First-principles data

1. sinoite (Si$_2$N$_2$O), missing silicon atom (VSi), net spin 0 μB at charge 0 and 1 μB at charge -1, in a metastable form at charge 0: DD-r2SCAN (remark: one charge is never the lowest (negative U)) mass-weighted displacement ΔQ between the charge states (0/-1) 7.74 amu^½ Å, largest displacement of an atom between the charge states (0/-1) 0.83 Å
2. diamond cubic Si in No. 227, sulfur–vacancy pair (VSi–SSi), net spin 1 μB at charge +1 and 0 μB at charge 0: r²SCAN (remark: the spin is unsure) mass-weighted displacement ΔQ between the charge states (+1/0) 3.94 amu^½ Å, largest displacement of an atom between the charge states (+1/0) 0.40 Å